bilayer of GaSe-type Ga2SSe (S-Ga-Ga-Se from the bottom) on SnS2 midway between AbC AccA and AbC BaaB stacking, sites lettered from the bottom, anions in capitals, strained to a common lattice by rev-vdW-DF2 (remark: not checked against measurements; sensitive to the choice of valence shells) => energy relative to AbC AccA stacking 16.22 meV per unit cell, vertical separation between the closest atomic planes of neighboring layers 3.164 Å